DFT results

With optB88-vdW, we obtain for Pb₂ZnSeTe₂ (P3m1, no. 156) (3 GPa) a calculated E_gap of 0.00 eV.

With PET-OMAD-S (machine-learned potential), we obtain for ordered Ge₀.₇₅Sn₀.₂₅ (P4̄m2, no. 115) a volume per atom of 25.6 Å3/atom.

With DFT (PBE), we obtain for ZrTaV₂Si₄ (Pmmm, no. 47) a mean density of states in a window of roughly ±0.2 eV centred on E_F of 0.614 states/eV per atom.

With revPBE+D3(BJ), we obtain for ordered Mg₀.₅Hg₀.₅S (P4/mmm, no. 123) a calculated E_gap of 0.00 eV.